First-principles data

triclinic BaBiSe3 [P-1], Ba_i×, supercell size: 30 atoms, reference: pure elements / PET-OMat-S (machine-learned potential) / formation enthalpy -1.1 eV
Ca2Cu2PAs [P-6m2], neutral Cu-on-Ca antisite, 24-atom cell, from the pure elements / PBEsol+D3 (remark: doubtful: it includes the strain energy of another functional's geometry) / formation enthalpy 3.7 eV
tetragonal La2Y4Sn3N2 [I-4m2] / HSE06 (remark: doubtful: it includes the strain energy of another functional's geometry) / ΔE_mix vs. I4/mmm La6Sn3N2 and I4/mmm Y6Sn3N2 50.30 meV atom⁻¹
(001) tetragonal Ti2Rh3 surface [I4/mmm], slab thickness = 7.5 Å / GGA-PBEsol / E_surf 1.9 J/m2
monoclinic Y4Ni2Si3Ge [Cm] / WC / total magnetic moment per atom 0.0 Bohr magnetons per atom
trigonal Mn2FeC6N6 [P-31m], V_N×, supercell size: 30 atoms, reference: pure elements / HSE06 (remark: doubtful: it includes the strain energy of another functional's geometry) / formation enthalpy 5.5 eV
tetragonal PtGaSi [P4/nmm] / GGA-PBEsol / frequency of the lowest Γ-point optical mode (negative values denote imaginary frequencies) 93.09 cm-1
B1 cadmium(II) selenide, Pt_Cd, 1 of 27 replaced / GGA-PBEsol / electronic DOS in a window of about ±0.4 eV centered on the Fermi energy 0.144 states/eV per atom
YAgAl4Ge2 [R-3m], (11-20) surface, 10.5 Å film / HISS / calculated band gap 0.0 eV
(110) tetragonal HfMoO4 surface [I4_1/amd], slab thickness = 3.5 Å / r²SCAN / highest spin magnetic moment among all atomic sites 1.244 μ_B
tetragonal SrCa2Ga2 [P4/mbm] / r²SCAN / lattice constant a 8.309 Å / lattice parameter c 4.358 Å
Au2Cu3Al2, (001) film, about 13 Å thick (on the ordered crystal's own axes), with Ga for the outermost Al / LDA / electronic DOS in a window of about ±0.2 eV centered on the Fermi energy 0.390 states/eV per atom
hexagonal Y5Sn3 [P6_3/mcm], Lu_Y (15-fold site), 1 of 20 replaced / HSE06 / electronic DOS in a window of about ±0.4 eV centered on the Fermi energy 0.456 states/eV per atom
trigonal TiPt4Se5Te5 [P3m1], Br_Te (site 2 of 5), 1 of 15 replaced / MS0 (remark: doubtful: it includes the strain energy of another functional's geometry) / substitution energy 0.8 eV
rhombohedral Pt2PdNi5 [R3m], Co_Ni (site 4 of 5), Co doping level: 20% / TM / electronic DOS in a window of about ±0.4 eV centered on the Fermi energy 1.163 states/eV per atom / degree of spin polarisation around E_F -63.02 % / M_tot per cell 5.399 μ_B / highest spin magnetic moment among all atomic sites 1.890 μ_B
beta-mercuric sulfide [F-43m], vanadium-for-Hg substitution, 1 of 27 replaced / r²SCAN (remark: doubtful) / substitution energy -1.5 eV
orthorhombic Zn3S2Te [Imm2] / evGW0@r2SCAN / calculated largest energy gap near the Fermi level 2.414 eV / calculated occupied-unoccupied gap 2.414 eV
tetragonal WMoGeSi3 [P4mm], biaxially strained by +0.75% in the (001) plane / GGA-PBEsol / electronic DOS in a window of about ±0.4 eV centered on the Fermi energy 0.151 states/eV per atom
tetragonal Hf2MoGa5 [I4/mmm] / PBEsol+DMFT / max. long-lived d moment (PM state) 0.181 μ_B / largest instantaneous d-shell magnetic moment 1.726 μ_B
(100) tetragonal MgIrGe surface [P4/nmm], slab thickness = 10.2 Å / TM (remark: doubtful: it includes the strain energy of another functional's geometry) / E_surf 1.7 J/m2
trigonal Ca3Ni2Zn2Sb4 [P-3m1], Hg_Zn, 1 of 6 replaced / PET-MAD-S 1.6 (machine-learned potential) / substitution energy 0.8 eV
tetragonal TaMo [P4/nmm] / HSE06 / electronic DOS in a window of about ±0.4 eV centered on the Fermi energy 0.599 states/eV per atom
cubic Na3TeF [Pm-3m] / LDA / polycrystalline longitudinal elastic wave velocity v_l 4.337 km/s / polycrystalline shear wave velocity 2.572 km/s / Debye temperature Θ_D from the average sound velocity 317.7 K
Hf4RhCu [P4/mmm], Au substituting for Cu, 1 in 4 / LDA / electronic DOS in a window of about ±0.4 eV centered on the Fermi energy 0.694 states/eV per atom